DFT results

## Ca3Mg4Cu2 (C2/m)
r2SCAN results
product of resistivity and electron mean free path along the least favourable axis: 18.6 ×10⁻¹⁶ Ω m²

## Co4PtIn5 (P4/mmm)
r2SCAN results
product of resistivity and electron mean free path along the least favourable axis: 33.8 ×10⁻¹⁶ Ω m²

## Y3GaS2 (Immm)
r2SCAN results
product of resistivity and electron mean free path along the least favourable axis: 48.5 ×10⁻¹⁶ Ω m²

## Sr2Mg16Al (R3m)
r2SCAN results
product of resistivity and electron mean free path along the least favourable axis: 26.0 ×10⁻¹⁶ Ω m²

## LaRuCu (Imma)
r2SCAN results
product of resistivity and electron mean free path along the least favourable axis: 21.2 ×10⁻¹⁶ Ω m²

## FeNi5Sb (P4/mmm)
r2SCAN results
product of resistivity and electron mean free path along the least favourable axis: 41.0 ×10⁻¹⁶ Ω m²

## Sc2HfZr3N6 (C2/m)
r2SCAN results
product of resistivity and electron mean free path along the least favourable axis: 11.8 ×10⁻¹⁶ Ω m²

## La6Ge2SiSe3 (C2/m)
r2SCAN+rVV10 results
product of resistivity and electron mean free path along the least favourable axis: 193 ×10⁻¹⁶ Ω m²

## YMg7Ni5 (Imm2)
r2SCAN results
product of resistivity and electron mean free path along the least favourable axis: 24.3 ×10⁻¹⁶ Ω m²

## TiFeC (P-62m)
r2SCAN results
product of resistivity and electron mean free path along the least favourable axis: 54.4 ×10⁻¹⁶ Ω m²

## La8As3NS3 (R-3m)
r2SCAN+rVV10 results
product of resistivity and electron mean free path along the least favourable axis: 41.4 ×10⁻¹⁶ Ω m²
transport spin polarization P_t: -12 %

## Ca2FePdN (P4/mmm)
r2SCAN results
product of resistivity and electron mean free path along the least favourable axis: 75.2 ×10⁻¹⁶ Ω m²

## SrNi6Ga12 (R-3m)
r2SCAN results
product of resistivity and electron mean free path along the least favourable axis: 42.1 ×10⁻¹⁶ Ω m²

## YIrCuSi2 (I-4m2)
r2SCAN results
product of resistivity and electron mean free path along the least favourable axis: 16.6 ×10⁻¹⁶ Ω m²

## Zr3Pt4Si4 (Immm)
r2SCAN results
product of resistivity and electron mean free path along the least favourable axis: 87.3 ×10⁻¹⁶ Ω m²

## La6CuAl (I4/mmm)
r2SCAN results
product of resistivity and electron mean free path along the least favourable axis: 34.4 ×10⁻¹⁶ Ω m²

## YAu2Al4 (Pnma)
r2SCAN results
product of resistivity and electron mean free path along the least favourable axis: 71.7 ×10⁻¹⁶ Ω m²

## ZrTaNb4 (C2/m)
r2SCAN results
product of resistivity and electron mean free path along the least favourable axis: 8.35 ×10⁻¹⁶ Ω m²

## BaGaSn (P3m1)
r2SCAN results
product of resistivity and electron mean free path along the least favourable axis: 29.3 ×10⁻¹⁶ Ω m²

## Zr3NbRu4 (Pmmm)
r2SCAN results
product of resistivity and electron mean free path along the least favourable axis: 23.5 ×10⁻¹⁶ Ω m²

## Hf2Cd (I4/mmm)
r2SCAN results
product of resistivity and electron mean free path along the least favourable axis: 22.5 ×10⁻¹⁶ Ω m²

## Y2FeIr2 (Immm)
r2SCAN results
product of resistivity and electron mean free path along the least favourable axis: 28.0 ×10⁻¹⁶ Ω m²

## Y8PtAs3Se4 (R-3m)
r2SCAN results
product of resistivity and electron mean free path along the least favourable axis: 35.4 ×10⁻¹⁶ Ω m²
transport spin polarization P_t: -7 %

## La4AgTe2Se (P2/m)
r2SCAN+rVV10 results
product of resistivity and electron mean free path along the least favourable axis: 39.0 ×10⁻¹⁶ Ω m²
transport spin polarization P_t: -10 %

## TiGa2 (Cmmm)
r2SCAN results
product of resistivity and electron mean free path along the least favourable axis: 25.5 ×10⁻¹⁶ Ω m²

## Ag2MnBr6 (Pnnm)
r2SCAN+U+rVV10 results
product of resistivity and electron mean free path along the least favourable axis: 87.3 ×10⁻¹⁶ Ω m²
transport spin polarization P_t: 91 %

## Cu2TaGe (P4/mmm)
r2SCAN results
product of resistivity and electron mean free path along the least favourable axis: 22.6 ×10⁻¹⁶ Ω m²

## Ti3Ni4Si4 (Immm)
r2SCAN results
product of resistivity and electron mean free path along the least favourable axis: 148 ×10⁻¹⁶ Ω m²

## La6NiAg2 (P21/c)
r2SCAN results
product of resistivity and electron mean free path along the least favourable axis: 40.4 ×10⁻¹⁶ Ω m²
transport spin polarization P_t: -4 %

## FeCo4Pt5 (Pmmm)
r2SCAN results
product of resistivity and electron mean free path along the least favourable axis: 11.9 ×10⁻¹⁶ Ω m²
transport spin polarization P_t: 58 %

## CaPdZnGa (R3m)
r2SCAN results
product of resistivity and electron mean free path along the least favourable axis: 27.4 ×10⁻¹⁶ Ω m²

## Ca5Mg4Zn (P4/mmm)
r2SCAN results
product of resistivity and electron mean free path along the least favourable axis: 12.4 ×10⁻¹⁶ Ω m²